S₂Ti (P3̄m1), neutral Ti vacancy, 27-site supercell by GFN1-xTB (tight binding) (remark: doubtful: it relaxed to a cell whose proportions differ from the given one's by over 8%) => electronic DOS in a window of about ±0.4 eV centered on the Fermi energy 0.641 states/eV per atom
cubic CTi₂ by PBEsol => electronic DOS in a window of about ±0.4 eV centered on the Fermi energy 0.534 states/eV per atom
C14 Laves phase Co₂Ta, Fe incorporated on the Co sublattice (site 2 of 2), 12.5% Fe substitution by PBE => electronic DOS in a window of about ±0.4 eV centered on the Fermi energy 1.315 states/eV per atom, degree of spin polarisation around E_F -2.22 %, cell spin magnetic moment 1.849 μ_B, highest spin magnetic moment among all atomic sites 1.043 μ_B
IrO₄W (Cmmm), Ta incorporated on the W sublattice, sublattice concentration 1/4 by PBE => electronic DOS in a window of about ±0.4 eV centered on the Fermi energy 0.275 states/eV per atom
rutile O₂Ru by PBE => electronic DOS in a window of about ±0.4 eV centered on the Fermi energy 0.637 states/eV per atom
HfSnTe₄ (Imma), Cl incorporated on the Te sublattice (next to 2 Hf and 1 Sn), 6.25% Cl substitution by r²SCAN (remark: doubtful: the k-mesh, or the interpolation on it, may be too coarse) => electronic DOS in a window of about ±0.4 eV centered on the Fermi energy 0.350 states/eV per atom
TaMo3 (R-3m) by PBEsol => electronic DOS in a window of about ±0.4 eV centered on the Fermi energy 0.524 states/eV per atom
CeMg2Si2-type As₂BaPd₂, Sb incorporated on the As sublattice, 25% Sb substitution by r²SCAN => electronic DOS in a window of about ±0.4 eV centered on the Fermi energy 0.487 states/eV per atom